{"compound": "Hg3Zn2S5", "space_group": "R3m", "system": "+2% biaxial strain in the (11-20) plane", "method": "PBEsol", "energy relative to the unstrained cell [meV/atom]": 5.802, "mean in-plane stress, positive in tension [GPa]": 2.097}
{"compound": "RuAl2", "space_group": "I4/mmm", "system": "+1% uniaxial strain along [001]", "method": "SG4", "energy relative to the unstrained cell [meV/atom]": 0.868, "uniaxial stress, positive in tension [GPa]": 2.084}
{"compound": "cubic BaZrO3", "space_group": "Pm-3m", "system": "-2% biaxial strain in the (110) plane", "method": "SevenNet-l3i5+D3(BJ) (machine-learned potential)", "energy relative to the unstrained cell [meV/atom]": 11.83, "mean in-plane stress, positive in tension [GPa]": -6.452}
{"compound": "In5GaSb5As", "space_group": "P3m1, trigonal", "system": "+0.75% biaxial strain in the (0001) plane", "method": "N12", "energy relative to the unstrained cell [meV/atom]": 0.975, "mean in-plane stress, positive in tension [GPa]": 0.667}